## Sr- and W-codoped o-Hf0.5Zr0.5O2 (Pca2₁), Sr at 6.25% and W at 6.25% of the cation sublattice, zero pressure, one Hf14Zr14Sr2W2O64 SQS
r2SCAN+rVV10 results
effective coordination number of W: 6.1
mean interatomic distance from W to its bonded neighbors: 1.964 angstrom
effective coordination number of O: 3.2
mean interatomic distance from O to its bonded neighbors: 2.121 angstrom

## Hf0.5Zr0.5O2 with the monoclinic P21/c structure and dual cation substitution by Sc (12.5%) and W (6.25%), zero pressure, one Hf13Zr13Sc4W2O64 SQS
r2SCAN+rVV10 results
effective coordination number of W: 6.2
mean interatomic distance from W to its bonded neighbors: 1.966 angstrom
effective coordination number of O: 3.3
mean interatomic distance from O to its bonded neighbors: 2.117 angstrom